2H-CuInO₂ in P6₃/mmc / r2SCAN / theoretical density 6.39 g/cm³ / decomposition energy (negative if stable) 18 meV/atom / atomisation energy per atom 4.32 eV/atom
KRhAs in P4/nmm / r2SCAN+rVV10 / theoretical density 4.32 g/cm³ / decomposition energy (negative if stable) -3 meV/atom / atomisation energy per atom 3.85 eV/atom / Fermi-level density of states 0.55 per eV per atom
LiSrSCl in P4/mmm / r2SCAN / theoretical density 2.75 g/cm³ / atomisation energy per atom 4.06 eV/atom
Mg2Cd in Pnma / r2SCAN / theoretical density 4.19 g/cm³ / decomposition energy (negative if stable) 12 meV/atom / atomisation energy per atom 1.58 eV/atom / Fermi-level density of states 0.30 per eV per atom
Y4SbTe3 in Pm-3m / r2SCAN / theoretical density 6.07 g/cm³ / decomposition energy (negative if stable) 15 meV/atom / atomisation energy per atom 4.75 eV/atom / Fermi-level density of states 0.51 per eV per atom
cubic LiMgPdSi in F-43m / r2SCAN / theoretical density 4.82 g/cm³ / atomisation energy per atom 3.46 eV/atom / Fermi-level density of states 0.288 per eV per atom
orthorhombic HfTi₂N₂ in Cmmm / r2SCAN / theoretical density 8.18 g/cm³ / decomposition energy (negative if stable) 214 meV/atom / atomisation energy per atom 6.52 eV/atom / Fermi-level density of states 0.48 per eV per atom
Ba2Cd3P in P-3m1 / r2SCAN / theoretical density 5.20 g/cm³ / atomisation energy per atom 2.40 eV/atom / Fermi-level density of states 0.297 per eV per atom
LiTi4Si4 in Pm / r2SCAN / theoretical density 3.91 g/cm³ / decomposition energy (negative if stable) 217 meV/atom / atomisation energy per atom 4.83 eV/atom / Fermi-level density of states 0.55 per eV per atom
tetragonal LiZnPS₄ in I-4 / r2SCAN+rVV10 / theoretical density 2.63 g/cm³ / atomisation energy per atom 3.52 eV/atom
tetragonal ThZrSn in I4/mmm / PBE / theoretical density 8.88 g/cm³ / decomposition energy (negative if stable) 16 meV/atom / atomisation energy per atom 5.68 eV/atom / Fermi-level density of states 1.23 per eV per atom
tetragonal ScInPb₂ in P4/mmm / r2SCAN / theoretical density 9.24 g/cm³ / decomposition energy (negative if stable) 79 meV/atom / atomisation energy per atom 3.24 eV/atom / Fermi-level density of states 0.52 per eV per atom